Within LDA, TaNbMoMn (space group F-43m) is found to have an electronic density of states near the Fermi level (within about 0.4 eV) of 0.697 states/eV per atom. A neutral P vacancy (site 3 of 4) in In8P7As (space group Pmmm) (32-atom cell) was studied in r2SCAN, where its electronic density of states near the Fermi level (within about 0.4 eV) equals 0.323 states/eV per atom.